Calculated properties

1. tetragonal ordered Mg0.5Cd0.5Ag (P4/mmm): r²SCAN theoretical density 7.962 g/cc, mean nearest-neighbour distance 2.882 Å, a-axis lattice constant 4.603 Å, length of lattice vector c 3.469 Å, mean distance between the cadmium site and the 12 closest atoms 3.006 Å
2. Al2O3 (Pnma): HSE06 theoretical density 3.021 g/cc, mean nearest-neighbour distance 1.781 Å, a-axis lattice constant 5.361 Å, b-axis lattice constant 2.797 Å, length of lattice vector c 14.95 Å, mean radius of the first coordination shell around the aluminum site 2.070 Å [expt.: Al2O3 (phase not stated): density 3.97 g/cm³ (298 K, fiber)]